Simulation summary

| Crystal | Symmetry | Functional | Shear modulus [GPa] | Young's modulus [GPa] |
|---|---|---|---|---|
| Ni5MnO4(BO3)2 | Pnma | r2SCAN+U | 87 | 226 |